First-principles data

Calculations on Si: silicon with 3 N added and 1 Si removed, in charge state +1, structure b23367 with r2SCAN yield a net change in energy since the start of -1.79 eV.
Calculations on the (103) surface of CsCu₂S₂ (No. 139) with PBE yield a specific surface energy of 0.18 J/m2.
With vdW-DF-cx, we obtain for PbFCl-type BaClF a volumetric mass density of 4.67 g/cm³ and a decomposition energy ΔEd (compound minus competing phases) of -53 meV atom⁻¹. Experiment gives it a density of 4.51 g/cm³ (tetragonal, 291 K).
Calculations on TiTaC2 (R-3m) with r2SCAN yield an atomic volume of 10.6 Å3/atom.
Calculations on the (001) surface of NaNi₂Si₂ (No. 139) (no spin) with r2SCAN yield a specific surface energy of 0.91 J/m2.
Calculations on LiO₃P (No. 9) with r²SCAN+rVV10 yield an average surface energy γ_avg of the Wulff particle of 0.73 J/m2, an area fraction of the dominant facet family in the Wulff shape of 26 %, an ECS flatness of 1.19, an elongation of the Wulff polyhedron of 1.43, a sphericity of the Wulff shape of 0.88 and a formation energy of a 5-nanometer particle of -2.373 eV per atom.
Calculations on GaGeLiO₄ (No. 91) with r²SCAN+rVV10 yield an electron density-of-states effective mass of 0.35 m₀, an electron effective mass in the lightest direction of 0.35 m₀, a maximum directional electron effective mass of 0.36 m₀, an energy separation to the next conduction band at the CBM of 1.58 eV, a hole density-of-states effective mass of 13.22 m₀ and a lowest hole effective mass in any crystal direction of 4.43 m₀.
With r2SCAN, we obtain for BiPd₆Sr (No. 123) a magnetic moment of 0.00 μ_B/atom.